Calculated properties

At the rev-vdW-DF2 level, SiH2Cl2 adsorbed on Si-terminated C54-TiSi2(111) precovered with 8.8 Br per nm² (1.36 nm² cell) (remark: the surface itself rearranges; the layer rearranges into a lower form than its reference; the search may have missed a lower arrangement of the layer; may include a further rebuilding of the surface; the layer is metastable) shows an adsorbate net charge from Bader charge analysis of -0.01 e, a change in surface work function after adsorption of 0.27 eV and a highest harmonic vibrational frequency of the adsorbate of 2217 cm-1.
According to r2SCAN+rVV10, CH$_{3}$/Si(100)-(2×1)-H (one H bonded to each dimer atom) (coverage 0.85 per nm², intact) (remark: at best metastable, as a reacted form is lower in r2SCAN+rVV10; a bond of the surface opens; some Bader basins are ill defined) has a Q$_{Bader}$(adsorbate), net of -0.69 e.
According to r2SCAN+rVV10, Hf(NMe2)4 adsorbed on Ge(100)-(2×1), with one Cl on each dimer atom (coverage 0.78 per nm², intact) (remark: the gap nearly closes, so it's sensitive to the cell and method; at best metastable, as a reacted form is lower in r2SCAN+rVV10) has a Q$_{Bader}$(adsorbate), net of 0.12 e and a ΔE$_{vac}$ on adsorption of -0.46 eV.
At the rev-vdW-DF2 level, MoCl(ads) on Mo(321) (remark: some starts fell apart, so it may be short-lived) shows an adsorbate net charge from Bader charge analysis of -0.54 e, a ΔΦ upon adsorption (1 adsorbate per 1.11 nm²) of 0.01 eV and a highest harmonic vibrational frequency of the adsorbate of 248 cm-1.
At the rev-vdW-DF2 level, Rh(CH2CHCH2)(CH2CHCH) adsorbed on Si-terminated MnP-type RhSi(011) (axes b < a < c) (remark: some starts fell apart, so it may be short-lived) shows an adsorbate net charge from Bader charge analysis of -1.47 e, a ΔΦ upon adsorption (1 adsorbate per 1.58 nm²) of -0.43 eV and a highest harmonic vibrational frequency of the adsorbate of 3105 cm-1.
According to rev-vdW-DF2, atomic P adsorbate on the Mo$_{3}$Si(110) surface with Si termination has an adsorbate net charge from Bader charge analysis of -0.66 e, a ΔΦ upon adsorption (1 adsorbate per 1.35 nm²) of 0.14 eV and a highest harmonic vibrational frequency of the adsorbate of 319 cm-1.
According to rev-vdW-DF2, CH$_{2}$C(O)CHC(CH$_{2}$)O on the (111) surface of rhodium precovered with 6.0 CO species per nm² (1.01 nm² cell) has an adsorbate net charge from Bader charge analysis of -0.55 e, a change in surface work function after adsorption of -0.56 eV and a highest harmonic vibrational frequency of the adsorbate of 3111 cm-1.
At the rev-vdW-DF2 level, O2 adsorbed on Ru(0001) precovered with 1.3 PhEt per nm² (1.59 nm² cell, PhEt: ethylbenzene) (remark: an adsorbed state may be short-lived) shows an adsorbate net charge from Bader charge analysis of -0.97 e, a change in surface work function after adsorption of 0.16 eV and a highest harmonic vibrational frequency of the adsorbate of 650 cm-1.
At the rev-vdW-DF2 level, SiN/Al$_{3}$Sc(111) with mixed Al/Sc termination shows an adsorbate net charge from Bader charge analysis of -2.03 e, a ΔΦ upon adsorption (1 adsorbate per 1.16 nm²) of 0.07 eV and a highest harmonic vibrational frequency of the adsorbate of 652 cm-1.
At the rev-vdW-DF2 level, B2 adsorbed on Si-terminated TaSi2(10-12) shows an adsorbate net charge from Bader charge analysis of -1.99 e, a ΔΦ upon adsorption (1 adsorbate per 1.53 nm²) of 0.01 eV and a highest harmonic vibrational frequency of the adsorbate of 1109 cm-1.
According to r2SCAN+rVV10, acetylacetone (enol) adsorbed on α-cristobalite SiO2(101) with 4.9 single silanols per nm² (coverage 0.61 per nm², intact) has a Q$_{Bader}$(adsorbate), net of 0.06 e and a ΔE$_{vac}$ on adsorption of -0.40 eV.
According to r2SCAN+rVV10, AlMe2(OiPr) adsorbed on bare InP(110) (coverage 0.68 per nm², intact) has a Q$_{Bader}$(adsorbate), net of 0.03 e and a ΔE$_{vac}$ on adsorption of -0.32 eV.
According to r2SCAN+rVV10, atomic N adsorbed on bare hexagonal La2O3(0001) (coverage 0.83 per nm²) (remark: a bond of the surface opens) has a Q$_{Bader}$(adsorbate), net of -0.64 e, a ΔE$_{vac}$ on adsorption of 0.23 eV and a size of the Hirshfeld-partitioned spin moment on the adsorbed species of 0.52 Bohr magnetons.
At the rev-vdW-DF2 level, the Al(CH$_{3}$)$_{2}$ adsorbate on the NiAl(110) slab with mixed Al–Ni termination and a pre-existing adlayer of 6.4 CH units per nm² (0.94 nm² cell) (remark: the layer has a lower arrangement that the search missed) shows an adsorbate net charge from Bader charge analysis of 0.63 e, a change in surface work function after adsorption of 0.08 eV and a highest harmonic vibrational frequency of the adsorbate of 2999 cm-1.
At the r2SCAN+rVV10 level, HfCp2Me2 adsorbed on hydroxylated α-Al2O3(0001), with 15.3 bridging OH per nm² (coverage 0.73 per nm², intact) shows a Q$_{Bader}$(adsorbate), net of 0.00 e and a ΔE$_{vac}$ on adsorption of 0.39 eV.
At the rev-vdW-DF2 level, adsorbed MoF$_{6}$ on tetragonal MoSi$_{2}$(112) (Si termination, 7.3 H/nm² preadsorbed) (1.24 nm² cell) (remark: the surface itself rearranges; the layer rearranges into a higher form than its reference, and a lower one may exist; a ligand has nearly left the adsorbed molecule) shows an adsorbate net charge from Bader charge analysis of -1.61 e, a change in surface work function after adsorption of 0.73 eV and a highest harmonic vibrational frequency of the adsorbate of 687 cm-1.
According to rev-vdW-DF2, Ti(N(CH3)2)2(NH2) adsorbed on N/Ti-terminated TiN(100) has an adsorbate net charge from Bader charge analysis of -0.15 e, a ΔΦ upon adsorption (1 adsorbate per 1.07 nm²) of -0.50 eV and a highest harmonic vibrational frequency of the adsorbate of 3422 cm-1.
According to rev-vdW-DF2, Ta(HN(CH3)2)(NH2) adsorbed on N-terminated ε-TaN(10-11) has an adsorbate net charge from Bader charge analysis of 0.87 e, a ΔΦ upon adsorption (1 adsorbate per 1.12 nm²) of -1.51 eV and a highest harmonic vibrational frequency of the adsorbate of 3422 cm-1.
According to r2SCAN+rVV10, 2,2,6,6-tetramethyl-3,5-heptanedione (enol) adsorbed on hydroxylated monoclinic HfO2(-111), with 2.3 terminal OH and 2.3 bridging OH per nm² (coverage 0.57 per nm², intact) (remark: at best metastable, as a reacted form is lower in r2SCAN+rVV10) has a Q$_{Bader}$(adsorbate), net of 0.04 e and a ΔE$_{vac}$ on adsorption of -0.85 eV.
At the r2SCAN+rVV10 level, HfCl$_{4}$ on unpassivated, bare Cu(110) (coverage 0.93 per nm², intact) shows a Q$_{Bader}$(adsorbate), net of -0.41 e and a Φ(with adsorbate) − Φ(without adsorbate) of 0.19 eV.
At the rev-vdW-DF2 level, AlH$_{3}$Cl/RhAl(110) with mixed Al/Rh termination shows an adsorbate net charge from Bader charge analysis of -0.01 e, a ΔΦ upon adsorption (1 adsorbate per 1.01 nm²) of 0.20 eV and a highest harmonic vibrational frequency of the adsorbate of 1901 cm-1.
According to rev-vdW-DF2, Ni(CH2CCH2)Cp adsorbed on Si-terminated NiSi2(111) has an adsorbate net charge from Bader charge analysis of -1.25 e, a ΔΦ upon adsorption (1 adsorbate per 1.15 nm²) of -0.56 eV and a highest harmonic vibrational frequency of the adsorbate of 3117 cm-1.
According to rev-vdW-DF2, NH adsorbed on the Si-terminated (111) face of CoSi$_{2}$ after preadsorption of 5.4 SiCl species per nm² (1.12 nm² cell) has an adsorbate net charge from Bader charge analysis of -1.26 e, a change in surface work function after adsorption of -0.10 eV and a highest harmonic vibrational frequency of the adsorbate of 3369 cm-1.
According to r2SCAN+rVV10, atomic Cl adsorbed on Si0.5Ge0.5(100), with OH on each dimer's Si and H on its Ge, on alternate sides of the row (coverage 0.82 per nm²) (remark: one random arrangement of the alloy; a bond of the surface opens) has a Q$_{Bader}$(adsorbate), net of -0.80 e, a ΔE$_{vac}$ on adsorption of 0.07 eV and a size of the Hirshfeld-partitioned spin moment on the adsorbed species of 0.00 Bohr magnetons.
According to rev-vdW-DF2, CH3CO adsorbed on Ni-terminated δ-Ni2Si(100) (axes b < a < c) has an adsorbate net charge from Bader charge analysis of -0.32 e, a ΔΦ upon adsorption (1 adsorbate per 1.05 nm²) of -0.31 eV and a highest harmonic vibrational frequency of the adsorbate of 3040 cm-1.
At the rev-vdW-DF2 level, SiH2I adsorbed on Si-terminated ZrSi2(021) (axes c < a < b) shows an adsorbate net charge from Bader charge analysis of -0.28 e, a ΔΦ upon adsorption (1 adsorbate per 0.92 nm²) of -0.11 eV and a highest harmonic vibrational frequency of the adsorbate of 2157 cm-1.
At the rev-vdW-DF2 level, Ti(CH3CH(CH3)O)2 adsorbed on Al-terminated γ-TiAl(110) shows an adsorbate net charge from Bader charge analysis of -0.61 e, a ΔΦ upon adsorption (1 adsorbate per 1.37 nm²) of -0.91 eV and a highest harmonic vibrational frequency of the adsorbate of 3014 cm-1.
At the rev-vdW-DF2 level, CCHCHCHCC* on Al-terminated RuAl(100) shows an adsorbate net charge from Bader charge analysis of -3.90 e, a ΔΦ upon adsorption (1 adsorbate per 1.07 nm²) of 0.33 eV and a highest harmonic vibrational frequency of the adsorbate of 3045 cm-1.
At the r2SCAN+rVV10 level, adsorbed H$_{2}$O$_{2}$ on bare amorphous InGaZnO$_{4}$ (coverage 0.86 per nm², intact) (remark: one small patch, and a learned potential made the glass; at best metastable, as a reacted form is lower in r2SCAN+rVV10) shows a Q$_{Bader}$(adsorbate), net of -0.04 e and a ΔE$_{vac}$ on adsorption of -0.16 eV.
At the r2SCAN+rVV10 level, Zr(NEtMe)4 adsorbed on fluorinated β-Ga2O3(010), with 2.9 terminal F and 8.7 bridging F per nm² (coverage 0.49 per nm², intact) (remark: the surface is metastable, as it has a lower form; a bond of the surface opens) shows a Q$_{Bader}$(adsorbate), net of 0.54 e and a ΔE$_{vac}$ on adsorption of -1.54 eV.
At the r2SCAN+rVV10 level, SiH3(NMe2) adsorbed on bare wurtzite ZnO(10-10) (coverage 0.75 per nm², intact) (remark: at best metastable, as a reacted form is lower in r2SCAN+rVV10) shows a Q$_{Bader}$(adsorbate), net of 0.17 e and a ΔE$_{vac}$ on adsorption of -0.03 eV.
At the r2SCAN+rVV10 level, NF3 adsorbed on bare bixbyite Y2O3(111) (coverage 0.52 per nm², intact) (remark: at best metastable, as a reacted form is lower in r2SCAN+rVV10) shows a Q$_{Bader}$(adsorbate), net of -0.04 e and a ΔE$_{vac}$ on adsorption of -0.13 eV.